Calculated properties

1. solid Ru(C5H4Me)(CO)2Cl, crystalline molecular solid, P21/c symmetry, primitive-cell Z = 4: rev-vdW-DF2 (remark: this method missed its lab check on differences between like compounds) change in zero-point vibrational energy (ZPVE) upon sublimation -2.9 kJ/mol